Simulation summary

Crystal, Space group, Theory, ΔH_f [eV per atom]
CsTa4WSi10N20, "Amm2, orthorhombic", r²SCAN, -1.20
LuCo4B4, "P4_2/n, tetragonal", r²SCAN, -0.44